Task: estimate the DD-r²SCAN result for the N-Ti pair (N_i–Ti_Hf) in baddeleyite-type HfO2 (total magnetic moment 0 μB for q = +1 and 1 μB for q = 0, metastable configuration at q = 0) (remark: one charge is never the lowest (negative U); such barriers missed their lab check, and real ones can be far lower).
Answer: height of the crossing point above the initial-state minimum in the configuration coordinate diagram, electron capture at q = +1 0.76 eV and Marcus activation energy for electron capture by the defect in charge state +1 0.74 eV

Task: estimate the DD-r²SCAN result for the vacancy-F pair (Va_Ga–F_O) in beta-Ga2O3 (Ga site: 4-fold O coordination, mean distance 1.84 Å, O site: 3-fold Ga coordination, mean distance 1.91 Å, net moment 2 μB (q = 0) and 1 μB (q = -1)) (remark: the carrier changes its orbital on the way; from an extrapolated curve; such barriers missed their lab check, and real ones can be far lower).
Answer: height of the crossing point above the initial-state minimum in the configuration coordinate diagram, electron capture at q = 0 0.54 eV